{"compound": "HCl adsorbed on fluorinated monoclinic HfO2(-111), with 18.3 F per nm²", "system": "coverage 0.76 per nm², intact", "method": "r2SCAN+rVV10", "remark": "the surface is metastable, as it has a lower form; a bond of the surface opens", "shortest Cl_ads–Hf_surf bond distance [Å]": 3.02, "shortest Cl-H···F hydrogen bond length, from adsorbate H to acceptor F [Å]": 1.72, "maximum change in Cl–H bond length upon adsorption [Å]": 0.024}
{"compound": "gas-phase silylation WH2Cp2 + Si2H6 → WH(SiH3)Cp2 + SiH4", "method": "ωB97M-V//ωB97X-D3(BJ)", "remark": "not checked against measurements; a lower saddle may exist", "ΔH‡(298 K) relative to separated reactants on the singlet surface [kJ mol⁻¹]": 185.0}
{"compound": "hexagonal Mg2Tl", "space_group": "P-62m, hexagonal", "system": "r2SCAN structure", "method": "LAK + Boltzmann transport with a constant mean free path", "remark": "not checked against measurements", "relative resistivity change in a transverse magnetic field (orbital effect, averaged over three axes, B times mean free path of 100 T nm) [%]": 2.8, "relative resistivity change in a transverse magnetic field (orbital effect, averaged over three axes, B times mean free path of 1000 T nm) [%]": 53, "orbital contribution to the longitudinal magnetoresistance at Bλ = 100 T nm, averaged over x, y and z [%]": 0.93, "orbital contribution to the longitudinal magnetoresistance at Bλ = 1000 T nm, averaged over x, y and z [%]": 16}
{"compound": "wurtzite ZnO", "space_group": "P63mc", "system": "C migration by the interstitial mechanism, path: the lowest for long-range travel within one plane, charge +4", "method": "DFT (r2SCAN)", "remark": "a rival form or path lies close; not checked against measurements", "lowest principal value of the migration dipole tensor, P_saddle − ⟨P_ground⟩ with the ground state averaged over its orientations (positive when it dilates the lattice) [eV]": -5.5, "middle eigenvalue of ΔP = P_saddle − ⟨P_ground state⟩, with ⟨ ⟩ the average over orientations (positive for lattice expansion) [eV]": -2.6, "maximum eigenvalue of the elastic dipole difference P_saddle − ⟨Pgs⟩, with ⟨ ⟩ the average over orientations (positive = expansive) [eV]": 1.0}
{"compound": "gaseous CrOCl3⁺", "system": "singlet, cation of: trichlorooxochromium", "method": "ωB97X-D3(BJ)", "zero-point energy [eV]": 0.249, "lowest harmonic wavenumber ν̃_min [cm^-1]": 159, "harmonic wavenumber of the highest-frequency mode [cm^-1]": 1236}
{"compound": "cleavage of the SnCl(OH)2–OH bond in gas-phase SnCl(OH)3", "method": "CCSD(T)//ωB97X-D3(BJ)", "remark": "not checked against measurements", "bond dissociation energy D_0 [eV]": 3.82}
{"compound": "amorphous TiO2 with 4.1 OH per nm²", "system": "reaction O-[C6H11]* + Hf(NMe2)4 → O-Hf(NMe2)3* + [C6H11]NMe2 (Hf(NMe2)4 = tetrakis(dimethylamido)hafnium) at a full inhibitor layer of 3-hexyne (bound by hexyne + H* → C6H11*; 2.7 per nm²), less one molecule per cell,, 1.46 nm² cell, gas at 10 Pa", "method": "transition-state theory on rev-vdW-DF2//r2SCAN+rVV10", "remark": "not checked against measurements; one patch of a glass that a learned potential made; with estimated vibrations", "log10 of the first-order rate constant for reaction of the adsorbed species, in s⁻¹, at 250 °C": 4.0}
{"compound": "F⁻-mediated aqueous Si–N bond hydrolysis in the SiF3-N(SiH3)2 cluster model of SiN_x", "system": "3 further explicit waters, etchant at 1 mol/L, associative path", "method": "ωB97M-V/SMD//B3LYP-D4", "remark": "this method missed its lab check", "electronic energy of the fourth transition state relative to the separated reactants (Si-F breaks and H transfer) [kJ/mol]": -43.5, "ΔE(INT4, adduct) vs. separated reactants [kJ mol⁻¹]": -89.6, "electronic energy of the fifth transition state relative to the separated reactants (H transfer) [kJ/mol]": -59.8, "relative electronic energy of adduct IM5 (separated reactants as zero) [kJ mol⁻¹]": -60.0, "electronic energy of the sixth transition state relative to the separated reactants (Si-N breaks) [kJ/mol]": -68.4, "electronic energy of the product complex relative to the isolated reactants [kJ mol⁻¹]": -98.0}
{"compound": "BN", "space_group": "F-43m", "system": "Cr on B's site", "method": "hybrid DFT (HSE06)", "remark": "this charge state isn't settled", "nearest-neighbour Cr–N distance, charge state +1 [Å]": 1.75, "distance of the Cr atom from the lattice site, charge +1 [Å]": 0.02, "nearest-neighbour Cr–N distance, charge state 0 [Å]": 1.80, "distance of the Cr atom from the lattice site, charge 0 [Å]": 0.08, "nearest-neighbour Cr–N distance, charge state -1 [Å]": 1.83, "distance of the Cr atom from the lattice site, charge -1 [Å]": 0.01}
{"compound": "reaction step from MoOF4* and AlH3* to AlH3F* and MoOF3* on the Mo(110) facet", "method": "harmonic transition-state theory on RPBE//rev-vdW-DF2", "remark": "a reactant or product has no intact minimum; further bonds break past the saddle", "base-10 logarithm of the per-site forward rate constant in s⁻¹ at 200 °C and unit coverages": 6.4, "base-10 logarithm of the per-site forward rate constant in s⁻¹ at 300 °C and unit coverages": 7.4, "base-10 logarithm of the per-site forward rate constant in s⁻¹ at 400 °C and unit coverages": 8.2}
{"compound": "gaseous SbCl2(NiPr2)", "method": "PBE0-D3(BJ)", "dipole moment of the molecule, μ [D]": 3.89, "HOMO eigenvalue [eV]": -6.70, "calculated frontier orbital energy gap [eV]": 5.38, "zero-point vibrational energy (ZPVE) [kJ mol⁻¹]": 517.4, "molar entropy under standard conditions of pressure, 298 K [J/(mol K)]": 502, "harmonic frequency of the mode with the highest IR intensity [cm^-1]": 1224}
{"compound": "an isolated pair of neutral Rb and Ag atoms", "system": "lowest electronic state found, spin-unrestricted", "method": "scalar-relativistic ωB97M-V", "remark": "unlike r2SCAN's", "excess of α over β electrons at an interatomic distance of 0.45 Å": 2, "excess of α over β electrons at an interatomic distance of 0.5 Å": 0.00, "excess of α over β electrons at an interatomic distance of 0.6 Å": 0.00, "excess of α over β electrons at an interatomic distance of 0.7 Å": 0.00}
{"compound": "a-In–Ga–Zn–O with cation ratio In:Ga:Zn = 2:1:2", "system": "O atom (bonded to 1 In, 1 Ga and 1 Zn at 1.88 to 2.09 Å), defect-free, quenched sample 2", "method": "HSE06 on r2SCAN geometries", "remark": "such values missed their lab check; a learned potential made the glass", "¹⁷O C_Q [MHz]": 4.88}
{"compound": "the reaction cyclo[C(CH2CH3)(SiH)CHCHCHCH]* → cyclo[C(CH2CH3)(Si)CHCHCHCH]* + H* on Ni/Si-terminated NiSi(111)", "method": "r2SCAN+rVV10//rev-vdW-DF2", "remark": "not checked against measurements; the surface itself rearranges", "reaction energy relative to isolated adsorbed species, without coadsorbate interactions [eV]": -0.64}
{"compound": "a shorted capacitor of wurtzite Al0.67Sc0.33N (0001) between Mo(110) electrodes", "system": "8 cation planes thick, ordered alloy with zigzag chains of the rarer cation, bcc Mo strained to fit the film, abrupt single-domain model, with 2/3 N added for each outermost cation at its top interface, polarized away from the top interface", "method": "PBEsol with a finer k-mesh on r2SCAN+rVV10 geometries", "remark": "the same calculation in HSE06 missed its lab check; an electrode reconstructed", "n-type Schottky barrier with polarisation pointing away from the interface [eV]": 1.47, "conduction-band offset from the electrode Fermi level (P toward the interface) [eV]": 1.09, "hole SBH at the interface on the tail side of the polarization vector [eV]": 1.27, "p-type Schottky barrier with polarisation pointing towards the interface [eV]": 1.64}
{"compound": "elementary step AlH3Cl* + * → AlH2Cl* + H* on Ir(111)", "method": "r2SCAN+rVV10//rev-vdW-DF2", "remark": "this method puts whole depositions too far uphill; a bond is so stretched that an adsorbate may be little more than its pieces", "reaction energy relative to isolated adsorbed species, without coadsorbate interactions [eV]": 0.07}
{"compound": "a 4-atom W cluster on monolayer 1T-PtSe2", "system": "lowest form found, unreacted with the surface", "method": "HSE06+D3(BJ)//r2SCAN+rVV10", "remark": "the same calculation in r2SCAN+rVV10 missed its lab check; includes a reaction with the surface; rests on an intact structure that is metastable against reacting with the surface", "island binding energy per atom with respect to well-separated adatoms (> 0 if bound) [eV]": -1.84}
{"compound": "unsupported (100) nanosheet comprising 6 cationic layers of orthorhombic Pca21-ZrO2", "system": "polar axis c, at +1.5% biaxial strain, bare", "method": "r2SCAN+rVV10", "remark": "the same calculation in HSE06 missed its lab check; it may have no barrier to the lower form; only metastable; the k-mesh can miss a band edge", "ionization energy from the bulk VBM averaged over both surfaces [eV]": 7.69}
{"compound": "gaseous WH3", "system": "name: tungsten trihydride", "method": "ωB97M-V//ωB97X-D3(BJ)", "remark": "a ground state's spin is unsure", "ΔE_relax (cation, neutral geometry → rearranged cation geometry) [eV]": -0.22}
{"compound": "bare TiN (100) substrate", "system": "N atom (bonded to 2 C, and to Ti of the surface) of intact adsorbed pyridine, coverage 0.86 per nm²", "method": "r2SCAN ΔSCF on r2SCAN+rVV10 geometries", "remark": "not checked against measurements", "core-level N 1s binding-energy shift (relative to N bonded to 2 C in gaseous pyridine, after adding the adsorbate-free surface's work function) [eV]": -3.97, "initial-state part of the N 1s shift (relative to N bonded to 2 C in gaseous pyridine, after adding the adsorbate-free surface's work function) [eV]": -1.01, "final-state (screening) part of the N 1s shift (relative to N bonded to 2 C in gaseous pyridine, after adding the adsorbate-free surface's work function) [eV]": -2.96}
{"compound": "a-In–Ga–Zn–O with cation ratio In:Ga:Zn = 1:3:2", "system": "O atom (of a hydroxyl; neighbours Zn at 2.08 Å (which has 5 O), In at 2.27 Å (6 O), In at 2.32 Å (6 O); H at 0.971 Å; 0.97 Å from the defect) at interstitial H (charge +1; as a hydroxyl; nearest metals Zn at 2.4 Å, In at 2.5 Å, In at 2.8 Å, Ga at 2.9 Å and Zn at 2.9 Å), 1 eV broadening, energy scale calibrated to ZnO's measured peak", "method": "r2SCAN with half a core hole", "remark": "not checked against measurements; a learned potential made the glass", "cross section at the 1st of 3 maxima in the O K-edge NEXAFS spectrum [Mb]": 0.96, "O K-edge XAS peak cross-section (peak 2 of 3) [Mb]": 0.94, "O K-edge XANES peak cross-section (peak 3 of 3) [Mb]": 1.23}
{"compound": "alpha-Ge", "system": "In on a lattice site, charge -1, no free-carrier scattering, 1e20 defects/cm³", "method": "PBEsol (partly with r2SCAN force constants) + T-matrix and Boltzmann transport", "remark": "the same calculation in r2SCAN missed its lab check on dopants that give free carriers; the host's gap nearly or wholly closes in this functional", "mean defect-induced phonon scattering rate at 0.5 THz [ns⁻¹]": 0.023, "mean defect-induced phonon scattering rate at 1 THz [ns⁻¹]": 0.58, "mean defect-induced phonon scattering rate at 1.5 THz [ns⁻¹]": 38, "mean defect-induced phonon scattering rate at 2 THz [ns⁻¹]": 69, "mean defect-induced phonon scattering rate at 3 THz [ns⁻¹]": 39, "mean defect-induced phonon scattering rate at 4 THz [ns⁻¹]": 2.8}
{"compound": "amorphous InGaO_x (In/Ga = 3/1)", "system": "O atom (bonded to 3 In and 1 Ga at 1.83 to 2.55 Å), defect-free, quenched sample 1", "method": "LAK on r2SCAN geometries", "remark": "such values missed their lab check; a learned potential made the glass", "¹⁷O C_Q [MHz]": 1.97}
{"compound": "Σ5 (310)[001] symmetric tilt grain boundary in diamond-cubic Si", "method": "RPA", "remark": "not checked against measurements; a coarse k-mesh", "grain boundary formation energy [J m⁻²]": 0.451}
{"compound": "sinoite (Si2N2O)", "system": "complex of an O antisite on the N site and a H interstitial, charge -1, spin 1/2, about C1 symmetry, nucleus: Si with 1 H at 1.47 Å, 1 O at 1.66 Å, 2 N at 1.80 to 1.81 Å and 1 Si at 2.48 Å, 2.48 Å from the atom with the most spin", "method": "DD-PBE0 on HSE06 geometries", "remark": "this charge is never the stable one; the isotropic part lacks core polarization", "²⁹Si Fermi contact term [MHz]": 6.29, "anisotropic ²⁹Si hyperfine constant b (A∥ = a + 2b) [MHz]": -15.5}
{"compound": "reaction TiHI3* + H* → TiI3* + H2* on Al-terminated γ-TiAl(110)", "method": "r2SCAN+rVV10//rev-vdW-DF2", "remark": "the same calculation in rev-vdW-DF2 missed its lab check; the saddle is only one stage's, and another may be higher; a lower path, on which other bonds change too, may exist; DFT didn't follow the whole path; the slab's lower magnetic state isn't used", "activation barrier with respect to the separately adsorbed reactants [eV]": 1.45}
{"compound": "wurtzite GaN", "space_group": "P63mc, hexagonal", "system": "substitutional P impurity at the N site, in its lowest form at each charge", "method": "hybrid DFT (HSE06)", "remark": "not checked against measurements", "relaxation volume in charge state 0 [Å³]": 14.5, "dE_f/dε for biaxial strain in the (001) plane, tension positive, q = 0 [meV/%]": -264, "slope of defect formation energy vs. axial tensile strain, uniaxial stress in the [100] direction, q = 0 [meV/%]": -90}
{"compound": "bare a-InGaZnO4", "system": "surface Ga atom (bonded to 4 O, and to Cl of the adsorbate; 1.9 Å below the adsorbate-free surface's top heavy atom) beside intact adsorbed BCl3, coverage 0.86 per nm²", "method": "PBEsol ΔSCF on r2SCAN+rVV10 geometries", "remark": "its lab check passed, but had no case like this; one small patch, and a learned potential made the glass; partly dissociated, with a bond stretched by over 18%; at best metastable, as a reacted form is lower", "EB(Ga 2p3/2) − EB(substrate Ga 2p3/2) [eV]": 0.58}
{"compound": "P21/c ZrO2 co-doped with 6.25% La and 3.12% Ce on the cation sublattice, charge-compensated by vacancies on 1.56% of O sites", "system": "stress-free, one quasi-random Zr29La2CeO63 cell", "method": "DFT (r2SCAN)", "remark": "not checked against measurements", "relative energy (polar Pca2_1 phase = 0) [meV per formula unit]": -20.7}
{"compound": "H diffusing outward at the Ru(0001) surface", "system": "the most weakly bound atom of an adsorbed layer of 15.7 H atoms/nm² (9 per cell), with the others left on the surface, from its most stable site up to 2.15 Å deep to that on the surface, no tunneling", "method": "rev-vdW-DF2 + harmonic transition-state theory", "remark": "not checked against measurements", "rate constant at 200 °C expressed as log₁₀(k/s⁻¹)": 11.9, "rate constant at 300 °C expressed as log₁₀(k/s⁻¹)": 12.1, "rate constant at 400 °C expressed as log₁₀(k/s⁻¹)": 12.3}
{"compound": "amorphous SiO2", "system": "one Ar atom", "method": "transition-state theory on r2SCAN+rVV10", "remark": "a learned potential made the glass; uncertain by an order of magnitude or more", "log₁₀[P/(mol m⁻¹ s⁻¹ Pa⁻¹)] for the dilute gas at 200 °C, 5-cell median": -26.6, "log₁₀[P/(mol m⁻¹ s⁻¹ Pa⁻¹)] for the dilute gas at 400 °C, 5-cell median": -22.9, "log₁₀[P/(mol m⁻¹ s⁻¹ Pa⁻¹)] for the dilute gas at 900 °C, 5-cell median": -19.1}
{"compound": "Al-terminated θ-CuAl2(110) / MnP-type NiSi(010) junction", "system": "listed from the bottom up, matched at 4:3 surface cells, strained by up to 2.5%, each crystal's close-packed rows turned from the last one's by 13°", "method": "DFT-PBEsol", "remark": "the same calculation in r2SCAN missed its lab check; an idealized interface", "work of adhesion (W_adh) between the lower CuAl2 slab and the upper NiSi slab [J m⁻²]": 2.54}